Computed values

Formula, Space group, System, Method, Remark, Result
Gd-doped tetragonal (P42/nmc) Hf0.25Zr0.75O2 with Gd on 12.5% of cation sites and compensating vacancies on 3.12% of O sites, -, "fully relaxed Zr21Hf7Gd4O62 supercell, one special quasi-random structure", r²SCAN+rVV10, this method missed its lab check; the polar phase is strongly distorted; a more distorted form of the stress-free polar phase is lower, energy above the polar orthorhombic phase (Pca2_1) -52.9 meV per formula unit
non-crystalline In-Zn oxide of metal composition In:Zn = 2:1, -, "Zn atom (bonded to 4 O at 1.90 to 2.05 Å), no defects, quench #7", DFT (r2SCAN), such values missed their lab check; a learned potential made the glass, electric quadrupole interaction constant C_Q(⁶⁷Zn) 34.1 MHz; EFG asymmetry parameter η 0.39
TaP, I41md, "free-standing 1.14 nm thick (001) film, 8 atomic layers, unlike faces with the top one Ta-terminated, with 9 O atoms/nm² adsorbed in an ordered layer on the top face, 300 K, current along the more conductive in-plane <100> axis", PBEsol on rescaled r²SCAN geometries, not checked against measurements, ballistic conductance per unit width 4.93 G₀/nm; G_ballistic/A 0.337 ×10¹⁵ S/m²; conductance per unit cross section relative to bulk in the ballistic limit 6.61; σ/σ_bulk (same constant τ) 6.19
near-interface interstitial H atom in the SiO2-on-GaN(1-100) stack, -, "5.3 Å into the GaN from interface 1, bonded to 1 N at charge +1, bonded to 3 Ga at charge -1, Fermi level at the VBM of GaN, against H2 molecules", DFT (r2SCAN), one site in one model; not checked against measurements, E^f (q = 0) 2.89 eV; E^f (q = -1) 4.27 eV
HCOOH adsorption on chlorinated monoclinic HfO2(-111) bearing 2.3 μ1-Cl and 6.9 μ2-Cl per nm², -, "molecular adsorption, coverage 0.76 nm⁻²", r²SCAN+rVV10, -, "shortest O(adsorbate)-Hf(surface) bond length 2.31 Å; shortest O-H···Cl hydrogen bond length, from adsorbate H to acceptor Cl 2.06 Å; largest change in carbon-oxygen bond length on adsorption -0.048 Å; largest change in oxygen-hydrogen bond length on adsorption 0.030 Å; largest change in carbon-hydrogen bond length on adsorption -0.005 Å"
α-cristobalite SiO2(101) surface with 4.9 single silanol groups/nm², -, "reaction O-H* + AlH3(NEtMe2) → O-AlH2(NEtMe2)* + H2 (first ligand exchange), 1.63 nm² surface cell", transition-state theory on HSE06-D3(BJ)//r²SCAN+rVV10 with a CCSD(T) cluster correction, r2SCAN+rVV10 missed its lab check on barriers, lg(k/s⁻¹) for passage over the barrier from the adsorbed state at 100 °C 4.7; lg(k/s⁻¹) for passage over the barrier from the adsorbed state at 200 °C 6.3; lg(k/s⁻¹) for passage over the barrier from the adsorbed state at 300 °C 7.3; lg(k/s⁻¹) for passage over the barrier from the adsorbed state at 400 °C 8.0
non-crystalline In-Ga oxide of metal composition In:Ga = 1:2, -, "H atom (neighbours Ga at 1.70 Å (which has 4 O), Ga at 1.90 Å (4 O), In at 2.38 Å (4 O); nearest O at 2.43 and 2.48 Å) at an O vacancy holding one H (charge +1; as H on metal; the missing O was bonded to 1 In and 3 Ga; nearest metals Ga at 1.9 Å, Ga at 1.9 Å, Ga at 2.2 Å, In at 2.3 Å and Ga at 3.4 Å)", HSE06 on r²SCAN geometries, "such values missed their lab check, which had only other elements; a learned potential made the glass", quadrupolar coupling C_Q(²H) 0.069 MHz; EFG asymmetry parameter η 0.17
Ti2N (dititanium nitride), P42/mnm, "Re solute, chemical potentials bounded by the elemental phases or spontaneous vacancy formation, competing compounds not considered", DFT (r2SCAN), this method missed its lab check, "Q (V_Ti mechanism, equilibrium, Ti-rich, from the most stable site) 7.13 eV; N-rich equilibrium activation enthalpy of diffusion via V_Ti, with its most stable site as the zero of energy 4.93 eV"
ordered In0.125Al0.875N, Cm, "Pd_{Al} center, ordered compound, not a random alloy, Wyckoff site 2a, 4 × N at d_avg = 1.91 Å", DD-RSH-CAM, -, lowest stable charge state -3 e
"WO2Cl2* → WOCl2* + O* on W-precovered, Si-terminated tetragonal WSi2(112) (18.5 W/nm²)", -, 1.24 nm² surface supercell, harmonic transition-state theory on optB88-vdW//rev-vdW-DF2, "the same calculation in rev-vdW-DF2 missed its lab check on clean surfaces' barriers; the barrier may be too high, as the path starts above the reactants' lowest state; the surface itself rearranges; the layer is metastable; only an estimate, as no saddle converged; may be too fast, as any rise to the separated fragments isn't counted; further bonds break past the saddle", log10 of the reaction probability per gas-surface collision at 300 °C 0.0
hexagonal lanthanum sesquioxide, P-3m1, "Ge_{La}-F_{O}, charge +2, on the O site with 6 La at 2.73 Å, atom: O with 1 Ge at 1.78 Å and 3 La at 2.59 to 2.87 Å, 1.8 Å from the defect", HSE06 ΔSCF on r²SCAN geometries, such values missed their lab check, O 1s XPS chemical shift vs. the equivalent site in the defect-free crystal 1.45 eV; O 1s core-level shift with respect to the site-averaged pristine bulk value 1.58 eV
Zr, P63/mmc, "in shear on (10-10) along [-12-10], other stresses relaxed", DFT (r2SCAN), -, bond length d of the most stretched Zr–Zr pair at a shear strain of 7.9% 3.382 Å; bond length d of the most stretched Zr–Zr pair at a shear strain of 8.8% 3.402 Å; bond length d of the most stretched Zr–Zr pair at a shear strain of 9.6% 3.425 Å; bond length d of the most stretched Zr–Zr pair at a shear strain of 10.5% 3.451 Å; bond length d of the most stretched Zr–Zr pair at a shear strain of 14% 3.544 Å